{"formula": "protonolysis reaction ReF₆(g) + HCl(g) → ReClF₅(g) + HF(g)", "xc": "ωB97X-D3(BJ)", "distance between the newly bonded Re and Cl atoms in the first product [Å]": 2.24, "Re–Cl Mayer bond order in the first product (new bond)": 1.22, "Hirshfeld charge q(Re) in the first product [e]": 0.84, "H-F distance (new bond, second product) [Å]": 0.93, "BO_Mayer(H–F) of the new bond in product 2": 0.97}
{"formula": "gas-phase silylation TS for ReCl₅ + SiH₄ → Re(SiH₃)Cl₄ + HCl", "case": "triplet pathway", "xc": "ωB97X-D3(BJ)", "Re-Cl distance (breaking bond) [Å]": 2.49, "Mayer bond order of the scissile rhenium–chlorine bond": 0.63, "H-Si distance (breaking bond) [Å]": 1.86, "Mayer bond order of the scissile hydrogen–silicon bond": 0.23, "interatomic distance R(Re-Si) of the incipient bond [Å]": 2.66, "BO_Mayer(Re–Si) of the forming bond": 0.66}